First-principles data

a bilayer of α-In2Se3-type Al2Se3 (fourfold side up) on α-In2Se3-type Al2Se3 (fourfold side down) midway between AbBcA BcAaB and AbBcA CaBbC stacking (stacking notation starts at the bottom, capitals mark anions) was studied in optB86b-vdW (remark: not checked against measurements; sensitive to the choice of valence shells), where its energy relative to AbBcA BcAaB stacking equals 20.17 meV per unit cell and its vertical distance between the nearest atomic planes of adjacent layers equals 3.348 Å.

Within rev-vdW-DF2, a bilayer of α-In2Se3-type Al2Te3 (fourfold side up) on α-In2Se3-type Al2Te3 (fourfold side down) in AbBcA CaBbC stacking (sites lettered from the bottom, anions in capitals) (remark: not checked against measurements; sensitive to the choice of valence shells) is found to have an energy relative to AbBcA BcAaB stacking of 17.77 meV per unit cell and a vertical distance between the nearest atomic planes of adjacent layers of 3.440 Å.